## amorphous SiO2 with 4.1 OH groups/nm², intact adsorbed AlEt3, adsorption density 0.69 nm⁻²
r²SCAN on r²SCAN+rVV10 geometries results
remark: one small patch, and a learned potential made the glass; the surface is metastable, as it has a lower form; at best metastable, as a reacted form is lower
change in vacuum level on adsorption (after minus before): 0.06 eV